First-principles data

a free-standing (001) film of 6 cation layers cut from polar orthorhombic (Pca21) ZrO2, polar axis c, with 1 HCl taken up on each face per 27 Å² cell, faces named by its polarization as cut; r2SCAN on r2SCAN+rVV10 geometries (remark: not checked against measurements; the film left that phase as it relaxed, and what it became depends on the search; rough, as the bare film leaves this phase); energy of adsorption on the initially bare film, per HCl (negative when energetically favoured): -1.901 eV